| Compound | Symmetry | Functional | Highest vibration at Γ, without the longitudinal shift [cm⁻¹] |
|---|---|---|---|
| Ag$_{2}$CaGe$_{2}$ | I4/mmm | DFT-r2SCAN | 262 |